rev-vdW-DF2 gives the reaction of adsorbed cyclo[C(CHC)CHCHCHCHCH] with adsorbed O to adsorbed cyclo[C(CC)CHCHCHCHCH] and OH on Ru(10-15) a breaking C-H bond distance at the TS of 1.50 Å, a d_TS(H-O), forming bond of 1.19 Å, an imaginary frequency of the transition state (magnitude, rigid slab) of 1466 1/cm, a Bader charge on the adsorbate in the transition state (net) of -1.63 e and a ZPE(TS) − ZPE(reactant state) of -0.15 eV.